Task: estimate the r2SCAN result for Ni2AuZn (No. 123) (P = 2.5 GPa).
Answer: density of states within about 0.2 eV of the Fermi level 0.752 states/eV per atom, mean Fermi velocity 3.141 10⁵ m/s, spin polarisation near the Fermi level -69.54 % and largest spin moment on one atom 0.379 μB

Q: What does PBEsol give for Fe6GaGe (No. 187)?
A: The magnetic moment is 1.56 μB per atom.

Q: What does r2SCAN give for Ti6Fe7 (No. 166) (remark: doubtful)?
A: The computed band gap is 0.00 eV.

Q: What does PET-MAD-S 1.6 (machine-learned potential) give for TaRh (No. 51)?
A: The volume is 15.6 Å³ per atom.

Task: estimate the PBEsol result for MgNiPt3S5O3 (No. 8).
Answer: density of states within about 0.4 eV of the Fermi level 0.388 states/eV per atom

Task: estimate the mTASK result for C6H8B2O4 (P-1) (+2.4% biaxial strain in the (010) plane, other dimensions held) (remark: doubtful).
Answer: hole mass (harmonic mean over directions) 2.160 m_e

Task: estimate the HSE06 result for YCr2AlO6 (R3) (R3 order with 62% unlike pairs) (remark: not the ground state).
Answer: volume 10.3 Å³ per atom

Task: estimate the r2SCAN result for Rh3In4 (No. 166).
Answer: volume 18.4 Å³ per atom

Q: What does PBEsol give for β-CeZnPO (+0.75% biaxial strain parallel to (10-10))?
A: The magnetic moment is 0.25 μB per atom.

Q: What does MACE-MPA-0 (machine-learned potential) give for ordered GaSb0.5As0.5 (No. 44) (remark: doubtful: a label or description may not fit the structure that was computed)?
A: The formation energy is -0.15 eV per atom.

Q: What does HSE06 give for Ta2MoCrN4 (No. 187)?
A: The volume is 9.7 Å³ per atom.

Task: estimate the PBEsol result for Co13Fe3 (No. 38) (remark: doubtful).
Answer: density of states within about 0.4 eV of the Fermi level 1.136 states/eV per atom, spin polarisation near the Fermi level -44.63 % and largest spin moment on one atom 2.524 μB

Q: What does optPBE-vdW give for Ru3Al5 (No. 12)?
A: The density of states within about 0.2 eV of the Fermi level is 0.473 states/eV per atom.

Q: What does r2SCAN give for Li2CrBr4 (No. 12) (+1.6% biaxial strain parallel to (010))?
A: The computed band gap is 0.92 eV.

Q: What does PBEsol give for Nb5Se4 (No. 87) (+1.5% [100] uniaxial strain)?
A: The volume is 18.4 Å³ per atom.

Task: estimate the MACE-MPA-0 (machine-learned potential) result for IrNi5CuPd (No. 71).
Answer: volume 12.2 Å³ per atom